First-principles data

Task: estimate the r2SCAN meta-GGA result for Co at the Σ5 (210)[001] symmetric tilt grain boundary in fcc Cu (substituting for Cu 1.1 Å from the boundary plane, one solute atom per 0.86 nm²) (remark: this method missed its lab check).
Answer: segregation energy relative to a substitutional site in bulk Cu (negative = favorable segregation) 0.10 eV

Task: estimate the r2SCAN meta-GGA result for Ta at the coincidence interface of Cu(111) with Ru(0001) (substituting on the most open Cu site, one solute atom per 0.72 nm², matched at 13:12 surface cells, rotated by 16.1°, Ru strained by -2.7% and -2.7%) (remark: not checked against measurements; an idealized interface, with no sites tried inside the Ru).
Answer: segregation energy relative to a substitutional site in bulk Cu (negative = favorable segregation) -1.24 eV

Q: What does r2SCAN meta-GGA give for Mn segregant at the coincidence interface between Cu(111) and β-Si<sub>3</sub>N<sub>4</sub>(0001) (lowest-energy interstitial position, area per solute 0.50 nm², commensurate at 9:1 surface cells, twist angle of 0°, in-plane strains of -0.3% and -0.3% in Si<sub>3</sub>N<sub>4</sub>) (remark: not checked against measurements; an idealized interface, with no sites tried inside the Si3N4)?
A: The segregation energy relative to a substitutional site in bulk Cu (negative = favorable segregation) is 0.49 eV.

Q: What does RPBE give for magnesium at the coincidence-lattice interface of copper (111) with the nitrogen-terminated (0001) face of WC-type TaN (interfacial solute density of one atom per 0.66 nm², 4:3 surface cells in coincidence at 30°, TaN side strained by -0.6% and -0.6%) (remark: not checked against measurements; an idealized interface, with no sites tried inside the TaN)?
A: The solute binding energy at the most stable site relative to a substitutional site in bulk Cu, negative if bound is -1.13 eV.

Q: What does r2SCAN meta-GGA give for F segregant at the N-terminated Cu(111)/TiN(111) coincidence interface (interfacial solute density of one atom per 0.66 nm², 4:3 surface cells in coincidence at 30°, TiN side strained by -2.4% and -2.4%) (remark: not checked against measurements; an idealized interface, with no sites tried inside the TiN)?
A: The solute binding energy at the most stable site relative to a substitutional site in bulk Cu, negative if bound is -0.87 eV.